Task: estimate the DFT-r2SCAN result for tetragonal La₄ScAg₅ [P4/mmm, tetragonal].
Answer: reflectance dip wavelength 570 nm and reflectivity at the bottom of the spectral dip 46 %

Q: What does DFT-r2SCAN give for Y2NiPtGa4 [Amm2]?
A: The ⟨q_Bader⟩(Y) is 1.67 e, the ⟨q_Bader⟩(Ni) is -0.83 e, the ⟨q_Bader⟩(Pt) is -1.70 e and the ⟨q_Bader⟩(Ga) is -0.20 e.

Task: estimate the DFT-r2SCAN result for Sc6BiP2S3 [C2/m] (remark: metallic, and in good metals electrons carry most of the heat).
Answer: B/G 1.51, longitudinal wave velocity 6.13 km/s, sound velocity vT (shear mode) 3.63 km/s, average sound speed v_avg 4.02 km/s, characteristic Debye temperature Θ 444 K and κL,min 1.0 W/(m·K)

Q: What does DFT-r2SCAN give for tetragonal Y₂AgZn₄Al₃ [P-4m2, tetragonal]?
A: The free-carrier plasma frequency is 5.04 eV, the root-mean-square Fermi velocity is 7.25 ×10⁵ m/s, the ρλ is 14.9 ×10⁻¹⁶ Ω m², the lowest plasma frequency ωp is 4.75 eV, the Drude plasma energy (maximum over directions) is 5.17 eV and the resistivity × MFP along the best axis is 13.8 ×10⁻¹⁶ Ω m².

Q: What does r2SCAN+rVV10 give for monoclinic C₈H₈OS₂ [P2₁, monoclinic]?
A: The elastic tensor component C46 is 0.1 GPa.

Q: What does r2SCAN shifted to the HSE06 gap give for rhombohedral Rb₂PtNp₃O₁₂ [R-3m, rhombohedral]?
A: The computed absorption threshold measured from the band-gap energy is 0.40 eV, the direct absorption edge (α = 10 μm⁻¹) is 3.58 eV, the α_dir(589 nm) is 0.00 per μm and the theoretical maximum power conversion efficiency of a 0.5 μm thick solar cell from direct absorption is 4.6 %.

Q: What does DFT-r2SCAN give for ScTiCoIr [F-43m]?
A: The ⟨q_Bader⟩(Sc) is 1.56 e, the ⟨q_Bader⟩(Ti) is 1.45 e, the ⟨q_Bader⟩(Co) is -0.69 e and the ⟨q_Bader⟩(Ir) is -2.32 e.

Q: What does DFT-r2SCAN give for CaPt4Au [F-43m]?
A: The shortest Pt–Pt bond length is 2.66 Å, the distance between the nearest calcium and platinum atoms is 3.12 Å and the distance between the nearest platinum and gold atoms is 3.12 Å.